{"compound": "SnHf2S3Se3", "space_group": "P3m1, No. 156", "system": "under biaxial strain of -3% in the (0001) plane", "method": "HSE06+D3(BJ)", "calculated band gap [eV]": 0.29}
{"compound": "ScLu3S8", "space_group": "P1, No. 1", "method": "rev-vdW-DF2", "calculated band gap [eV]": 1.65}
{"compound": "Cs2SiP2", "space_group": "Ibam, No. 72", "method": "evGW@r2SCAN", "calculated band gap [eV]": 2.82}
{"compound": "WC-type hafnium monosulfide", "method": "HSE06", "calculated band gap [eV]": 0.00}